Calculated properties

crystal	space group	case	theory	remark	result
InGaZnO4 quenched into the amorphous state at 270 K ps⁻¹	-	Ga atom (bonded to 4 O at 1.81 to 1.88 Å), non-defective cell, melt-quench realization 6	HSE06 on r2SCAN geometries	such values missed their lab check; a learned potential made the glass	NQCC C_Q for Ga-71 15.0 MHz
dissociative electron capture by gaseous CrOF3 to give CrF3⁻ and atomic oxygen	-	-	ωB97M-V//ωB97X-D3(BJ)	not checked against measurements; unsure, as CCSD(T) disagrees	thermochemical threshold at 0 K 0.97 eV
reaction hfac* + HI* → Hhfac* + I* on Ir(111)	-	Hhfac: hexafluoroacetylacetone (enol), hfac: hexafluoroacetylacetonate	RPBE//rev-vdW-DF2	not checked against measurements	reaction energy with each species adsorbed separately -1.71 eV
TaC(110) slab	Fm-3m	slab thickness 15.8 Å, 1×1 surface unit cell, geometry optimized, interplanar distance at the cut 1.58 Å, mixed Ta/C termination on both faces, uppermost C atom	r2SCAN	may depend on the slab's thickness; r2SCAN probably overstates the clean faces' magnetism	outward displacement from the ideal bulk position 0.01 Å; magnitude of the lateral shift from the unrelaxed bulk position 0.00 Å; net Bader charge -1.66 e; minimum C-Ta distance 2.158 Å